First-principles data

According to r2SCAN, CdAg2SiS4 (Pmn21, no. 31) (+2.4% shear strain between [010] and [100]) has a lowest zone-center optical phonon frequency (negative if imaginary) of 31.58 1/cm.

According to PBEsol, RuNaF6 (R-3, no. 148) (+1% biaxial strain in the (0001) plane) (remark: doubtful: two programs disagree under PBEsol) has a lowest zone-center optical phonon frequency (negative if imaginary) of 37.89 1/cm.

According to PBEsol+D3, PH2F3 (Cmcm, no. 63) (at 1.5 GPa) has a lowest zone-center optical phonon frequency (negative if imaginary) of -31.45 1/cm.

According to PBEsol, MoSrSe4 (I41/a, no. 88) has a lowest zone-center optical phonon frequency (negative if imaginary) of -28.21 1/cm.

At the SevenNet-0 (machine-learned potential) level, W5AlTa4 (P4/mmm, no. 123) (+0.5% biaxial strain in the (001) plane) shows a lowest zone-center optical phonon frequency (negative if imaginary) of 40.72 1/cm.

At the PET-OMat-S (machine-learned potential) level, chalcopyrite copper gallium sulfide (-3% uniaxial strain along [110], other dimensions held) shows a lowest zone-center optical phonon frequency (negative if imaginary) of 72.73 1/cm.

At the PBEsol+D4 level, bromine monochloride (BrCl) (Cmcm, no. 63) (-1% biaxial strain in the (100) plane) (remark: doubtful: it relaxed to a cell whose proportions differ from the given one's by over 8%) shows a lowest zone-center optical phonon frequency (negative if imaginary) of 47.10 1/cm.

According to PBEsol, hexagonal GaPtMn has a lowest zone-center optical phonon frequency (negative if imaginary) of 63.00 1/cm.

According to PBEsol, AgNaCl2 (P-4m2, no. 115) has a lowest zone-center optical phonon frequency (negative if imaginary) of 42.84 1/cm, a ⟨ε_∞⟩ of 2.951, a n_avg (long-wavelength limit, mean over directions) of 1.718 and a birefringence (n_e − n_o) of -0.110.

According to SevenNet-l3i5 (machine-learned potential), NaCl-type indium monotelluride (+1.5% shear strain between [001] and [110]) has a lowest zone-center optical phonon frequency (negative if imaginary) of 86.59 1/cm.

At the PBEsol level, MgAgGaTe3 (Cm) shows a lowest zone-center optical phonon frequency (negative if imaginary) of 28.82 1/cm, an isotropic average of the lattice thermal conductivity tensor at 300 K of 2.274 W/m-K and a mean κ_lat of the monoisotopic crystal at T = 300 K of 2.295 W/m-K.

According to GFN1-xTB (tight binding), Si2Ge3C (Imm2, no. 44) (at 10 GPa) has a lowest zone-center optical phonon frequency (negative if imaginary) of 33.44 1/cm.

At the r2SCAN level, ordered InP0.875As0.125 (P3m1, no. 156) shows a lowest zone-center optical phonon frequency (negative if imaginary) of 26.53 1/cm, an isotropic average of the lattice thermal conductivity tensor at 300 K of 37.98 W/m-K, a lattice thermal conductivity perpendicular to the c axis at 300 K of 41.32 W/m-K, a c-axis lattice thermal conductivity at 300 K of 31.32 W/m-K and a mean κ_lat of the monoisotopic crystal at T = 300 K of 38.15 W/m-K.

According to PBEsol+D3(BJ), Sr2Ba2P2O (I4/mmm, no. 139) (+2% biaxial strain in the (001) plane) has a lowest zone-center optical phonon frequency (negative if imaginary) of 31.49 1/cm.

At the HSE06+D3 level, Sn2SiS2Se4 (P3m1) (at 3 GPa) shows a lowest zone-center optical phonon frequency (negative if imaginary) of 25.83 1/cm.

At the r2SCAN+D3(BJ) level, V2WTaS8 (Pmm2, no. 25) (+2.4% biaxial strain in the (010) plane, other dimensions held) shows a lowest zone-center optical phonon frequency (negative if imaginary) of 24.69 1/cm.